{"compound": "β-WSi2(0001) surface", "system": "6.6 Å thick", "method": "GGA-PBEsol", "⟨d_NN⟩ [angstrom]": 2.520, "geometric slab thickness excluding atomic radii [angstrom]": 4.545, "shortest interatomic distance [angstrom]": 2.436}